Task: estimate the PBEsol+D3(BJ) result for C3H20N4O10 (space group No. 42) (remark: doubtful: it includes the strain energy of another functional's geometry).
Answer: energy of formation -1.0 eV per atom